First-principles data

Formula; Case; Theory; Remark; Segregation energy from a substitutional site in bulk Ir (negative if bound) (most stable site) [eV]
W segregated at the Σ9 (114)[1-10] symmetric tilt grain boundary in fcc Ir; area per solute atom of 1.25 nm²; DFT-r2SCAN; this method missed its lab check; -0.36